Simulation summary

According to DFT (PBEsol), Ti-site Ca in Ti2InN MAX phase (1 in 16) has an average DOS within approximately ±0.4 eV of the Fermi level of 0.513 states/eV per atom.

According to r2SCAN meta-GGA, Mg-site Ca (site 2 of 3) in Mg6LaCu2 (P4/mmm, #123) (1 in 24) has an average DOS within approximately ±0.4 eV of the Fermi level of 0.521 states/eV per atom.

At the rVV10 level, face-centered cubic silver (remark: doubtful) shows an average DOS within approximately ±0.4 eV of the Fermi level of 0.292 states/eV per atom.

At the DFT (PBEsol) level, Si substituting for Ge in La3In4Ge (I4/mcm) (1 in 4) shows an average DOS within approximately ±0.4 eV of the Fermi level of 0.641 states/eV per atom.